SiO$_2$(101) (α-cristobalite) with a surface hydroxyl density of 4.9 nm⁻² in the form of single silanols, etch step (*O)3Si(OH) + HF(g) + MeOH(g) → (*O)3SiF + CH3OH(g) + H2O(g) (HF replacing OH, with MeOH as the proton's relay), 1.63 nm² cell by ωB97M-V//r²SCAN+rVV10 (remark: r2SCAN+rVV10 missed its lab check on barriers) -> activation barrier (from the adsorbed state) 0.97 eV, transition-state energy (relative to the separated reactants) -0.36 eV, reverse barrier (from the adsorbed products) 0.98 eV, overall barrier (largest rise from any state to a later one, desorption included) 1.03 eV
an isolated pair of neutral Mg and Se atoms, lowest electronic state found, head-on collision, by centre-of-mass energy by scalar-relativistic PBE0 (remark: not checked against measurements) -> distance of closest approach (at 1 eV) 1.771 Å, distance of closest approach (at 3 eV) 1.672 Å, distance of closest approach (at 10 eV) 1.473 Å, distance of closest approach (at 30 eV) 1.209 Å, distance of closest approach (at 100 eV) 0.910 Å, distance of closest approach (at 300 eV) 0.689 Å
clean RuAl(110) surface, surface Al atom (bonded to 6 Ru and 3 Al, and to O of the adsorbate; level with the adsorbate-free surface's top heavy atom) beside intact adsorbed OH, coverage 1.00 per nm² by r²SCAN ΔSCF on r²SCAN+rVV10 geometries (remark: its lab check passed, but had no case like this; its calibration, in a metal, may not carry over) -> core-level Al 2p3/2 binding energy (from the Fermi level, calibrated to one measured line) 72.32 eV
an isolated pair of neutral Al and Ge atoms, lowest electronic state found, relative to the separate atoms by scalar-relativistic LDA (remark: not checked against measurements) -> interaction energy (0.5 Å apart) 822.2 eV, interaction energy (0.6 Å apart) 479.9 eV, interaction energy (0.7 Å apart) 277.7 eV, interaction energy (0.8 Å apart) 163.2 eV, interaction energy (0.9 Å apart) 99.91 eV, interaction energy (1 Å apart) 63.86 eV
a-InGaZnO (In:Ga:Zn = 2:1:1), In atom (bonded to 5 O; 2.65 Å from the defect) at an O vacancy holding one H (charge +1; as H on metal; the missing O was bonded to 3 In and 1 Zn; nearest metals Zn at 1.9 Å, In at 2.1 Å, In at 2.5 Å, In at 2.6 Å and Zn at 3.5 Å) by HSE06 on r²SCAN geometries (remark: such values missed their lab check, which had only other elements; a learned potential made the glass) -> quadrupole coupling C_Q of ¹¹⁵In 417 MHz
vacancy-compensated La-doped Pca2₁ ZrO$_2$ (La on 12.5% of cation sites, vacancies on 3.12% of O sites) with the dopants filling adjacent cation planes normal to b in turn, stress-free, Zr28La4O62 cell by PBEsol (remark: not checked against measurements) -> Hill bulk modulus 186 GPa, Hill shear modulus 81 GPa
monolayer puckered SnS (free-standing) containing Ga_Sn by r²SCAN+rVV10 (remark: one charge is never the lowest in HSE06 (negative U); such values missed their lab check) -> transition level above valence band (+1/0) 0.96 eV, transition level below conduction band (+1/0) 0.91 eV, transition level relative to the vacuum level (+1/0) -3.99 eV, transition level above valence band (0/-1) 1.02 eV, transition level below conduction band (0/-1) 0.85 eV, transition level relative to the vacuum level (0/-1) -3.94 eV
wurtzite AlN alloyed with Ca and Si at 8.33% and 8.33% of the cation sites, respectively, (0001) film at +1% biaxial strain, one quasi-random Al40Ca4Si4N48 cell, uniform polarization reversal through the layered hexagonal structure by PBEsol (remark: the same calculation in r2SCAN+rVV10 missed its lab check; real films switch at far lower fields) -> intrinsic coercive field from the path's steepest slope (forward) 33.3 MV/cm, intrinsic coercive field from the path's steepest slope (backward) 33.6 MV/cm
a-InGaZnO (In:Ga:Zn = 1:1:4), O atom (bonded to 4 Zn at 1.94 to 2.02 Å), defect-free, quenched sample 2 by HSE06 on r²SCAN geometries (remark: such values missed their lab check; a learned potential made the glass) -> quadrupole coupling C_Q of ¹⁷O 2.72 MHz
aqueous conversion of [B(HO2)(OH)3]⁻ (tetrahedral, singlet, ligand bound by 1 O, protonated at O) to [B(O2)(OH)2]⁻ (tetrahedral, singlet, ligand bound by 2 O), balanced by liquid water; ligand, in any protonation state: peroxide by ωB97M-V/SMD//B3LYP-D4 with no outer waters (remark: not checked against measurements) -> standard Gibbs energy change at 25 °C 15.4 kJ/mol
amorphous Ga-Zn oxide (Ga:Zn = 1:1), O atom (bonded to 3 Ga; 2.84 Å from the defect) at an O vacancy holding two H (charge +2; as one H on metal and a hydroxyl; the missing O was bonded to 2 Ga and 1 Zn; nearest metals Ga at 1.7 Å, Ga at 2.1 Å, Zn at 2.2 Å, Zn at 3.3 Å and Zn at 3.5 Å) by HSE06 on r²SCAN geometries (remark: such values missed their lab check; a learned potential made the glass) -> quadrupole coupling C_Q of ¹⁷O 6.05 MHz
formation of the NbBr$_2$⁺/Br⁻ ion pair in electron collisions with free NbBr$_3$ molecules by ωB97M-V//ωB97X-D3(BJ) (remark: not checked against measurements) -> thermochemical threshold energy at 0 K 8.28 eV